Simulation summary

YPt2In in P6_3/mmc, No. 194, crystal structure from r2SCAN by r2SCAN + Boltzmann transport with a constant mean free path (remark: not checked against measurements) -> transverse orbital magnetoresistance Δρ/ρ at Bλ = 100 T nm (averaged over three axes) 1.3 %, transverse orbital magnetoresistance Δρ/ρ at Bλ = 1000 T nm (averaged over three axes) 36 %, longitudinal orbital MR ratio [ρ(B) − ρ(0)]/ρ(0) at Bℓ = 100 T nm, three-axis mean 0.62 %, longitudinal orbital MR ratio [ρ(B) − ρ(0)]/ρ(0) at Bℓ = 1000 T nm, three-axis mean 15 %
Zr6CuBi2 in P-62m, No. 189, crystal structure from r2SCAN by HSE06 + Boltzmann transport with a constant mean free path (remark: not checked against measurements) -> transverse orbital magnetoresistance Δρ/ρ at Bλ = 100 T nm (averaged over three axes) 0.93 %, transverse orbital magnetoresistance Δρ/ρ at Bλ = 1000 T nm (averaged over three axes) 34 %, longitudinal orbital MR ratio [ρ(B) − ρ(0)]/ρ(0) at Bℓ = 100 T nm, three-axis mean 0.46 %, longitudinal orbital MR ratio [ρ(B) − ρ(0)]/ρ(0) at Bℓ = 1000 T nm, three-axis mean 17 %
ScRe2O6 in P2_1/c, No. 14, r2SCAN-optimized geometry with lattice parameters b < c < a by LAK + Boltzmann transport with a constant mean free path (remark: not checked against measurements) -> transverse orbital magnetoresistance Δρ/ρ at Bλ = 100 T nm (averaged over three axes) 1.3 %, transverse orbital magnetoresistance Δρ/ρ at Bλ = 1000 T nm (averaged over three axes) 49 %, longitudinal orbital MR ratio [ρ(B) − ρ(0)]/ρ(0) at Bℓ = 100 T nm, three-axis mean 0.76 %, longitudinal orbital MR ratio [ρ(B) − ρ(0)]/ρ(0) at Bℓ = 1000 T nm, three-axis mean 20 %
NiRhP in P4/nmm, No. 129, crystal structure from r2SCAN by HSE06 + Boltzmann transport with a constant mean free path (remark: not checked against measurements) -> transverse orbital magnetoresistance Δρ/ρ at Bλ = 100 T nm (averaged over three axes) 0.94 %, transverse orbital magnetoresistance Δρ/ρ at Bλ = 1000 T nm (averaged over three axes) 39 %, longitudinal orbital MR ratio [ρ(B) − ρ(0)]/ρ(0) at Bℓ = 100 T nm, three-axis mean 0.73 %, longitudinal orbital MR ratio [ρ(B) − ρ(0)]/ρ(0) at Bℓ = 1000 T nm, three-axis mean 22 %
YMgIn in P-62m, No. 189, crystal structure from r2SCAN by PBEsol + Boltzmann transport with a constant mean free path (remark: not checked against measurements) -> transverse orbital magnetoresistance Δρ/ρ at Bλ = 100 T nm (averaged over three axes) 1.9 %, transverse orbital magnetoresistance Δρ/ρ at Bλ = 1000 T nm (averaged over three axes) 100 %, longitudinal orbital MR ratio [ρ(B) − ρ(0)]/ρ(0) at Bℓ = 100 T nm, three-axis mean 0.43 %, longitudinal orbital MR ratio [ρ(B) − ρ(0)]/ρ(0) at Bℓ = 1000 T nm, three-axis mean 9.5 %
LaIr3Ge2 in P6/mmm, No. 191, crystal structure from r2SCAN by PBEsol + Boltzmann transport with a constant mean free path (remark: not checked against measurements) -> transverse orbital magnetoresistance Δρ/ρ at Bλ = 100 T nm (averaged over three axes) 2.1 %, transverse orbital magnetoresistance Δρ/ρ at Bλ = 1000 T nm (averaged over three axes) 33 %, longitudinal orbital MR ratio [ρ(B) − ρ(0)]/ρ(0) at Bℓ = 100 T nm, three-axis mean 0.63 %, longitudinal orbital MR ratio [ρ(B) − ρ(0)]/ρ(0) at Bℓ = 1000 T nm, three-axis mean 11 %
Pt2Al in Pnma, No. 62, after r2SCAN structural relaxation, unit cell with b < a < c by HSE06 + Boltzmann transport with a constant mean free path (remark: not checked against measurements) -> transverse orbital magnetoresistance Δρ/ρ at Bλ = 100 T nm (averaged over three axes) 1.4 %, transverse orbital magnetoresistance Δρ/ρ at Bλ = 1000 T nm (averaged over three axes) 43 %, longitudinal orbital MR ratio [ρ(B) − ρ(0)]/ρ(0) at Bℓ = 100 T nm, three-axis mean 0.79 %, longitudinal orbital MR ratio [ρ(B) − ρ(0)]/ρ(0) at Bℓ = 1000 T nm, three-axis mean 21 %
NbPd2 in Immm, r2SCAN structure, axes a < b < c by PBEsol + Boltzmann transport with a constant mean free path (remark: not checked against measurements) -> transverse orbital magnetoresistance Δρ/ρ at Bλ = 100 T nm (averaged over three axes) 0.43 %, transverse orbital magnetoresistance Δρ/ρ at Bλ = 1000 T nm (averaged over three axes) 18 %, longitudinal orbital MR ratio [ρ(B) − ρ(0)]/ρ(0) at Bℓ = 100 T nm, three-axis mean 0.41 %, longitudinal orbital MR ratio [ρ(B) − ρ(0)]/ρ(0) at Bℓ = 1000 T nm, three-axis mean 14 %
Li3Pb in Fm-3m, No. 225, crystal structure from r2SCAN by HSE06 + Boltzmann transport with a constant mean free path (remark: not checked against measurements) -> transverse orbital magnetoresistance Δρ/ρ at Bλ = 100 T nm (averaged over three axes) 0.62 %, transverse orbital magnetoresistance Δρ/ρ at Bλ = 1000 T nm (averaged over three axes) 23 %, longitudinal orbital MR ratio [ρ(B) − ρ(0)]/ρ(0) at Bℓ = 100 T nm, three-axis mean 0.54 %, longitudinal orbital MR ratio [ρ(B) − ρ(0)]/ρ(0) at Bℓ = 1000 T nm, three-axis mean 18 %
CaCo2Si2 in I4/mmm, No. 139, crystal structure from r2SCAN by HSE06 + Boltzmann transport with a constant mean free path (remark: not checked against measurements) -> transverse orbital magnetoresistance Δρ/ρ at Bλ = 100 T nm (averaged over three axes) 0.32 %, transverse orbital magnetoresistance Δρ/ρ at Bλ = 1000 T nm (averaged over three axes) 12 %, longitudinal orbital MR ratio [ρ(B) − ρ(0)]/ρ(0) at Bℓ = 100 T nm, three-axis mean 0.11 %, longitudinal orbital MR ratio [ρ(B) − ρ(0)]/ρ(0) at Bℓ = 1000 T nm, three-axis mean 5.3 %
CaC2-type yttrium dicarbide, crystal structure from r2SCAN by PBEsol + Boltzmann transport with a constant mean free path (remark: not checked against measurements) -> transverse orbital magnetoresistance Δρ/ρ at Bλ = 100 T nm (averaged over three axes) 0.90 %, transverse orbital magnetoresistance Δρ/ρ at Bλ = 1000 T nm (averaged over three axes) 14 %, longitudinal orbital MR ratio [ρ(B) − ρ(0)]/ρ(0) at Bℓ = 100 T nm, three-axis mean 0.17 %, longitudinal orbital MR ratio [ρ(B) − ρ(0)]/ρ(0) at Bℓ = 1000 T nm, three-axis mean 3.4 %
yttrium tritelluride in Cmcm, No. 63, geometry optimized at the r²SCAN level, axis convention a < c < b by LAK + Boltzmann transport with a constant mean free path (remark: not checked against measurements; without dispersion, so weakly bound layers or chains may lie too far apart) -> transverse orbital magnetoresistance Δρ/ρ at Bλ = 100 T nm (averaged over three axes) 2.0 %, transverse orbital magnetoresistance Δρ/ρ at Bλ = 1000 T nm (averaged over three axes) 88 %, longitudinal orbital MR ratio [ρ(B) − ρ(0)]/ρ(0) at Bℓ = 100 T nm, three-axis mean 0.56 %, longitudinal orbital MR ratio [ρ(B) − ρ(0)]/ρ(0) at Bℓ = 1000 T nm, three-axis mean 16 %